Calculated properties

Compound, Case, Theory, Remark, Result
"missing O atom with 2 H atoms added, near the boundary of amorphous ZrO2 on amorphous Al2O3", 0.1 Å into the a-Al2O3 from interface 1, HSE06, one site in one model; a metastable level; the passivant doesn't stay bonded at the defect; the defect moves or rebonds away from this site; a nearby site is lower; a lower state of another sort isn't counted; its depth differs with its charge; this method missed its lab check, defect level (+3/+2) above E_V of a-ZrO2 2.82 eV
"missing O atom with H added, near the boundary of amorphous ZrO2 on amorphous SiO2", 0.3 Å into the a-ZrO2 from interface 1, HSE06, one site in one model; a metastable level; includes a wider rearrangement of the stack; its depth differs with its charge; this method missed its lab check, defect level (0/-1) above E_V of a-ZrO2 3.43 eV